SiBr on a ScSi(010) surface terminated by both Sc and Si atoms (indexed with c < a < b) by rev-vdW-DF2 (remark: this method missed its lab check; an adsorbate has partly split; some starts fell apart, so it may be short-lived) → formation energy referenced to gas-phase SiH₄, HBr and H₂ -2.24 eV
hydrolysis of the Si–H bond of the silicon cluster model Si(SiH₃)₃-H in water, no additional explicit waters, 1 M etchant, direct pathway without adduct formation by PBE0-D3(BJ)/SMD//B3LYP-D4 (remark: this method missed its lab check) → Gibbs energy of activation at 25 °C taken as the largest increase from the reactants or any preceding minimum 182.5 kJ mol⁻¹, lg(k/s⁻¹) per bond from Eyring theory in pure H2O at 25 °C -19.2
Co diffusion along the Σ13 (510)[001] symmetric tilt grain boundary in fcc Cu by RPBE (remark: the same calculation in r2SCAN missed its lab check) → migration energy of the Co–vacancy pair on Cu sites along [001] 0.72 eV, migration energy of the Co–vacancy pair on Cu sites along [1-50] 1.17 eV, E_m(Co_i) along [001], interstitial or interstitialcy 0.26 eV, E_m(Co_i) along [1-50], interstitial or interstitialcy 1.50 eV
bare α-Al2O3(1-102), ordered monolayer of the carboxylic acid C9H18O2 (R-COOH → RCOO* + H*, R = octyl, H* on a surface anion), 2.74 molecules per nm², 2 per cell by optB88-vdW on rev-vdW-DF2 geometries (remark: not checked against measurements) → energy change per molecule on reaction of the gas with the uncoated surface (negative if energy is released) -3.83 eV
amorphous InGaZnO4 with 6.9 OH per nm², band of the Ga-O stretch of OH bonded to Ga (one mode per cell) at the reacting site before the step O-SiH3* + H2O → O-SiH2(OH)* + H2 (earlier: SiH3(NiPr2) binds at O-H and loses NiPr2 as HNiPr2), 1.2 nm² cell by GGA-PBEsol (remark: one small patch, and a learned potential made the glass) → average bond length for the stretching mode 1.827 Å
β-Si₃N₄(10-10) with 4.5 NH₂/nm² and 4.5 NH/nm², band of the scissor of NH2 bonded to Si (mixed with the scissor of NH2 bonded to Hf and Si; the higher in wavenumber of 2 such; one mode per cell) at the reacting site after the step N-H* + Hf(NMe2)4 → N-Hf(NMe2)3* + HNMe2, 1.3 nm² supercell by r2SCAN+rVV10 (remark: the product may have lower forms) → fraction of the band's vibrational character from the assigned motion 73 %
complex of one oxygen vacancy and 2 fluorine atoms near the interface of amorphous SiO₂ with the β-Ga₂O₃(-201) substrate, 1.0 Å deep, β-Ga₂O₃ side of interface 1 by HISS (remark: one site in one model; not checked against measurements) → passivation reaction energy (negative if exothermic) exchanging atoms with F2 molecules (Fermi level at mid-gap of β-Ga2O3) -7.64 eV, passivation reaction energy (negative if exothermic) from 2 HF, releasing H2 (Fermi level at mid-gap of β-Ga2O3) -1.56 eV
H-passivated InN(0001) (2×2) surface with N adatoms, reaction Ga(CH3)3(g) + H* → Ga(CH3)2* + CH4(g) (exchange with a surface group; the molecule's C atom bonds to the surface group's H atom, and the rest of the molecule stays on the surface) at a surface N adatom, surface cell area 1.30 nm² by r2SCAN+rVV10 (remark: not checked against measurements) → ΔE‡ (from an intermediate) 1.79 eV, ΔE‡ measured from the infinitely separated reactants -0.37 eV, E_b,rev from an intermediate state 1.73 eV
amorphous HfO₂/amorphous SiO₂ heterostructure, Hf atom (bonded to 6 O at 2.01 to 2.22 Å; 4.2 Å from the defect's centre; 1.5 Å into the amorphous HfO2 from the interface) at interstitial O (charge -2; 0.3 Å into the amorphous SiO2 from the interface) in a stack by PBEsol ΔSCF on HSE06 geometries (remark: atoms' shifts narrowly missed their lab check; one small model of the interface; includes a wider rearrangement of the stack; atoms move off their sites; the frozen core made Hf's shifts 21% too large in test molecules) → Hf 4f core-level shift relative to the same atom in the defect-free structure -0.25 eV, initial-state part of the defect-induced Hf 4f BE shift (same atom, with vs. without the defect) -0.28 eV, final-state component of the Hf 4f CLS vs. the same atom in the defect-free cell 0.03 eV
β-phase Ga₂O₃(010) surface after hydroxylation, with areal densities of 5.8 nm⁻² for terminal OH and 5.8 nm⁻² for bridging OH, reaction O-ZnCl* + H2O → O-Zn(OH)* + HCl (co-reactant's ligand exchange; following O-H* + ZnCl2 → O-ZnCl* + HCl; the grafted Zn is bonded to one O and two OH of the surface), surface cell area 1.37 nm² by r2SCAN+rVV10 (remark: not checked against measurements; the reference surface relaxed to a lower form) → adsorption energy prior to reaction, negative for binding -0.88 eV, reaction energy ΔE, separated reactants → separated products 0.92 eV, reaction energy at the most stable site found, from separated reactants to separated products 0.74 eV, reaction energy excluding product desorption (separated reactants to adsorbed products) 0.64 eV, E_des of the gaseous product 0.28 eV
Sb in place of one Ti atom 4.6 Å below the Si/Ti-terminated C54-TiSi2(131) surface, axes a < b < c by BEEF-vdW on rescaled rev-vdW-DF2 geometries (remark: the same calculation in rev-vdW-DF2 missed its lab check on pure metals) → reaction energy of Sb-for-Ti substitution by SbH₃ gas, with 3/2 H₂(g) and solid Ti as by-products 3.37 eV
interstitial H in a non-crystalline In-Sn-Zn mixed oxide (In:Sn:Zn = 4:1:1 by moles of metal), sample-averaged by DD-PBE0 + transition-state theory with r2SCAN prefactors (remark: a learned potential made the glass; the activation energy is too high, to judge by measurements on In-Ga-Zn oxides) → activation energy E_a for diffusion of the defect with charge +1 between 100 and 400 °C 1.21 eV
SiH₃Cl* dissociation into SiH₂Cl* and H* on the Si-terminated (112) surface of tetragonal MoSi₂ with 19.4 preadsorbed Mo atoms per nm², 1.24 nm² surface supercell by RPBE//rev-vdW-DF2 (remark: an adsorbed state may be short-lived; the path may rise further; only an estimate, as no saddle converged) → activation energy of the reverse reaction from the separately adsorbed products 2.49 eV
the reaction N2H4* → 2 NH2* on Ru(10-15) precovered with 1.2 dmpd per nm², 1.69 nm² cell, dmpd: 2,4-dimethylpentadienyl by RPBE//rev-vdW-DF2 → forward activation barrier from the adsorbed reactant 0.42 eV, activation energy of the reverse reaction from the separately adsorbed products 2.94 eV
surface-hydroxylated m-HfO₂(-111) (2.3 OH_t and 2.3 OH_br per nm²), I atom (bonded to Si, and to Hf of the surface) of intact adsorbed SiI4, surface concentration Γ = 0.76 nm⁻² by HSE06 ΔSCF on r2SCAN+rVV10 geometries (remark: not checked against measurements; partly dissociated, with a bond stretched by over 18%; at best metastable, as a reacted form is lower) → I 3d5/2 XPS chemical shift referenced to the I atom bonded to Si in the free SiI₄ molecule -1.69 eV
clean NiSi(010) slab (Miller indices referred to the Pnma cell with b shortest), C atom (bonded to H and 2 C) of intact adsorbed Ru(EtCp)2, surface concentration Γ = 0.44 nm⁻² by RPBE ΔSCF on r2SCAN+rVV10 geometries (remark: not checked against measurements; the thin slab distorts; the surface is metastable, as it has a lower form; partly dissociated, with a bond stretched by over 18%) → ΔE_B(C 1s) after adding the work function Φ of the adsorbate-free surface, relative to C bound to H, 2 C and Ru in gaseous (EtCp)2Ru (1.43, 1.43 and 2.18 Å from its non-H neighbors) -1.19 eV
Ti₅Si₃ (pentatitanium trisilicide) in P6₃/mcm, Mn₅Si₃ structure, under uniaxial tensile stress along [0001] by GGA-PBEsol (remark: past the first instability in r2SCAN) → true tensile stress σ at ε = 10% 19.5 GPa, true tensile stress σ at ε = 12.5% 22.2 GPa, true tensile stress σ at ε = 15% 24.1 GPa, true tensile stress σ at ε = 17.5% 25.3 GPa, true tensile stress σ at ε = 20% 26.0 GPa, true tensile stress σ at ε = 22.5% 26.1 GPa
bare (100) face of Si with tilted dimers in p(2×2) periodicity, one impact of a neutral 25 eV N atom, 0 K slab, normal-incidence trajectory whose line lies 1.79 Å from one Si at the top and 0.84 Å from another Si 1.4 Å under the top, taken at the projectile's force maximum by PBEsol on r2SCAN geometries (remark: not checked against measurements; one trajectory, not a mean) → potential energy V (zero for the slab at rest with the projectile far away) 5.86 eV
α-cristobalite SiO₂(101) slab bearing 4.9 single silanols (≡Si-OH) per square nanometer of surface, band of the bend of OH bonded to Hf (mixed with the bend of OH bonded to Hf and Si; Hf-O stretch of OH bonded to Hf; the lower in wavenumber of 2 such; one mode per cell) at the reacting site after the step Hf-O-H* + SiMe3(NMe2) → Hf-O-SiMe3* + HNMe2 (earlier: HfCl4 binds at O-H and loses Cl as HCl, then H2O replaces the grafted group's Cl with OH, releasing HCl (three times)), 1.6 nm² supercell by rev-vdW-DF2 (remark: not checked against measurements; another conformer than in r2SCAN+rVV10; the product may have lower forms; less sure, as it couples to atoms that were held) → IR intensity per cell with the field normal to the surface 4.4 km/mol
amorphous InZnO_x (In/Zn = 1/5), O atom (bonded to 2 In and 2 Zn; 3.62 Å from the defect) at an O vacancy holding one H (charge -1; as H on metal; the missing O was bonded to 1 In and 3 Zn; nearest metals Zn at 1.8 Å, Zn at 2.0 Å, Zn at 2.2 Å, In at 2.7 Å and Zn at 3.0 Å) by r2SCAN meta-GGA (remark: not checked against measurements; a learned potential made the glass; it may ionize in a larger cell; metals trap two of the electrons, and in HSE06 such forms are almost never as stable as charge +1; includes a lasting rearrangement of the glass; without the cell's charged background, about 0.2 eV higher per unit of positive charge; with the core hole its sign may differ) → O 1s binding energy shift in the initial-state approximation, relative to the O mean in the pristine film 0.15 eV, initial-state oxygen 1s core-electron binding energy minus that of the same atom without the defect 0.03 eV
SiH(NMe2)3 adsorbed on bare bixbyite In2O3(111), non-dissociative adsorption, θ = 0.56 nm⁻² by ωB97M-V//r2SCAN+rVV10 (remark: not checked against measurements; at best metastable, as a reacted form is lower in r2SCAN+rVV10) → adsorbate binding energy E_b (more negative = stronger binding) -1.85 eV
Cl interstitial in an amorphous Ga-Zn mixed oxide (Ga:Zn = 1:2 by moles of metal) by DD-PBE0 (remark: a learned potential made the glass; not checked against measurements; a lower hop is often missed; one hop doesn't show how mobile it is) → SD of the lowest hop barrier over sites, Cl hopping at charge -1 0.39 eV
H-covered In0.5Ga0.5P(001)-2×2, band of the symmetric C-H stretch of CH3 bonded to Zn (one mode per cell) at the reacting site after the step Zn(CH3)2(g) + H* → ZnCH3* + CH4(g) (at a surface P atom; with one H on each dimer), 1.3 nm² cell by GGA-PBEsol (remark: not checked against measurements; the product may have lower forms; rough, from few k-points) → in-plane infrared intensity I_x + I_y per cell 1.0 km/mol
Cu₂O (cuprous oxide) in Pn-3m, Cl–N complex (Cl(O)–N(O)), charge 0, Cs symmetry, local vibrational mode: the highest of 2 found about its light atoms by PBEsol at r2SCAN's lattice (remark: its lab check passed, but had no case like this; the structure may be metastable in r2SCAN) → ν_harm 702 1/cm
reaction Rh(EtCp)(chd)* + O* → Rh(chd)* + cyclo[C(CH2CH3)(O)CHCHCHCH]* on Rh(211) precovered with 7.9 O per nm², 1.78 nm² cell, chd: 1,3-cyclohexadiene by rev-vdW-DF2 (remark: this method missed its lab check on clean surfaces' barriers; the layer rearranges into a higher form than its reference, and a lower one may exist; an adsorbate's ring lies on the surface, and has nearly left its metal; the surface itself rearranges; DFT didn't follow the whole path) → reaction barrier referenced to the separately adsorbed reactants 1.56 eV
cubic gallium phosphide, Te–vacancy complex (Te(P)–V(Ga)), energetically preferred configuration in each charge state by DD-r2SCAN (remark: not checked against measurements) → defect relaxation volume in charge state -1 at E_F = E_VBM 1.6 Å^3, charge-state -1 relaxation volume, Fermi level pinned to the conduction band edge 4.5 Å^3, (dE_f/dε_∥)_min over orientations, (001) biaxial strain, tension positive, q = -1, E_F = E_VBM -13 meV/%, largest (most positive) strain derivative of the formation energy among defect orientations, (001) biaxial tension, charge state -1, Fermi level at the valence band maximum -10 meV/%, dE_f/dε for uniaxial stress ∥ [110] (ε > 0 in tension, q = -1, E_F = E_VBM, min. over orientations) -37 meV/%, maximum strain derivative of the defect formation energy over orientations, uniaxial tension along [110], charge state -1, Fermi level at the VBM 25 meV/%
single gas-phase pair of neutral Re and Os atoms, minimum-energy electronic state among those found by scalar-relativistic r2SCAN → energy of the next electron configuration found above the lowest at 1.6 Å separation 0.81 eV, energy of the next electron configuration found above the lowest at 1.8 Å separation 0.85 eV, energy of the next electron configuration found above the lowest at 2 Å separation 0.68 eV
Hf₀.₅Zr₀.₅O₂ in the orthorhombic Pbcn structure with 6.25% Sn substitution on the cation sublattice, epitaxially strained to the (001) plane of the polar phase at 0% biaxial strain, in its own lowest-energy orientation, single Hf₁₅Zr₁₅Sn₂O₆₄ SQS by GGA-PBEsol (remark: not checked against measurements) → shortest lattice parameter of the pseudocubic cell 5.033 Å, intermediate pseudo-cubic cell parameter 5.248 Å, maximum pseudocubic lattice parameter 5.606 Å
reaction AlCpI2* → AlI2* + (Cp)* on Al/Rh-terminated RhAl(110) by rev-vdW-DF2 (remark: this method missed its lab check; the barrier may be far too high, as the path may not begin at the reactant's lowest pose; only an estimate, as no saddle converged) → transition-state energy referenced to the vapor-phase reactant -2.84 eV
wurtzite gallium nitride, Hg at the Ga position (Hg(Ga)), charge 0, spin 1/2, about Cs symmetry, nucleus: Ga with 4 N at 1.92 to 1.95 Å, 4.79 Å from the atom with the most spin, mean of 2 alike by PBEsol on HSE06 geometries (remark: the isotropic part lacks core polarization) → isotropic hf interaction constant a of ⁶⁹Ga -8.58 MHz, b(⁶⁹Ga) (axial hf term, A∥ = a + 2b) 0.82 MHz
PdSi (palladium monosilicide) in Pnma, MnP prototype, b < a < c setting, [001] tensile loading, other stresses relaxed to zero by r2SCAN meta-GGA → lateral strain ε_lat parallel to [100] at 1% axial extension 0.0 %, lateral strain ε_lat parallel to [100] at 2.5% axial extension -0.1 %, lateral strain ε_lat parallel to [100] at 5% axial extension 0.4 %, lateral strain ε_lat parallel to [100] at 7.5% axial extension 0.0 %, lateral strain ε_lat parallel to [100] at 10% axial extension -0.4 %, lateral strain ε_lat parallel to [100] at 12.5% axial extension -0.9 %
diamond-cubic germanium, In–vacancy complex (In(Ge)–V(Ge)), energetically preferred configuration in each charge state by r2SCAN meta-GGA (remark: the spin is unsure) → (-1/-2) thermodynamic transition level above the valence band edge 0.30 eV, dε(-1/-2)/dP, referenced to the VBM 9 meV/GPa, pressure coefficient of the (-1/-2) transition level relative to the conduction band, as depth below the CBM 37 meV/GPa